Computed values

Mg₅Zr₄ in I4/mmm (-1% biaxial strain in the (110) plane) was studied in HSE06, where its mean atomic volume equals 22.5 Å^3/atom.
InAl₃As₃P in Amm2 was studied in HSE06, where its distance from indium to the furthest atom in its first coordination sphere equals 2.582 Å.
Within r2SCAN+D3(BJ), C₅H₈Se₃ in C2/c is found to have a mean atomic volume of 12.9 Å^3/atom.
Within r2SCAN, ScAg₂O₄ in I4₁/a (-1.5% uniaxial strain along [001]) is found to have an E_strained − E_unstrained of 1.715 meV per atom and a σ (uniaxial, tension positive) of -3.145 GPa.
Within PBEsol, MgCu4Sn-type MgYNi₄ (-1% uniaxial strain along [110]) is found to have a DOS within ~0.2 eV of EF of 0.852 states/eV per atom, an E_strained − E_unstrained of 0.786 meV per atom and a σ (uniaxial, tension positive) of -1.768 GPa.
Hg3Zn4Te7 in R3m (-4.5% biaxial strain in the (0001) plane) was studied in r2SCAN, where its mean atomic volume equals 29.6 Å^3/atom.
Within PBEsol+SOC, FeCoIn in I4mm is found to have a DOS within ~0.2 eV of EF of 0.773 states/eV per atom, a largest on-site spin moment of 2.484 Bohr magnetons and a largest magnitude of the atomic orbital moment μL of 0.068 Bohr magnetons.
Within LDA, Mn₂IrNi₃Ga₂ in P4̄m2 is found to have a DOS within ~0.2 eV of EF of 0.651 states/eV per atom, a spin polarization near the Fermi level of 30.94 %, a G_Hill of 78.22 GPa, a Young's modulus E in the Hill approximation of 209.3 GPa, an elastic constant C11 of 288.1 GPa and an elastic constant C12 of 144.6 GPa.